First-principles data

Task: estimate the r2SCAN with spin–orbit coupling result for holes in MoTe2 (P-6m2) (remark: The undoped crystal's own electrons and holes change the coefficient by 10 μV/K or more up to 10¹⁹ per cm³ at 900 K, and the second set's often at heavier doping and lower temperature too. Those values hang on the gap, and on giving electrons and holes the same relaxation time. r2SCAN usually makes a gap too narrow. HSE06 gives these bands a gap of 1.17 eV).
Answer: thermopower at 900 K for a doping level of 1e+18 cm⁻³ 42 μV K⁻¹

Task: estimate the r2SCAN with spin–orbit coupling result for Mg<sub>6</sub>MnO<sub>8</sub> (Fm-3m).
Answer: μ<sub>orb</sub> of Mn (spins ∥ [1 1 −1]) -0.012 μ_B and μ<sub>orb</sub> of Mn (spins ∥ [1 −1 0]) -0.012 μ_B